First-principles data

PBEsol gives EuIn2O4I (space group P4/mmm) (remark: without LO-TO splitting) a highest zone-center phonon of 536 cm⁻¹.

PBEsol gives ordered Cd0.25Hg0.25Zn0.5Se (space group P-42m) a lowest optical phonon at the zone centre (negative if imaginary) of 30.91 cm⁻¹.

r2SCAN gives the calcium manganese fluoride CaMnF6 (space group R-3m) a volume of 11 Å³ per atom.

HSE06 gives ordered TcAs1.5P2.5 (space group P1) a volume of 17 Å³ per atom.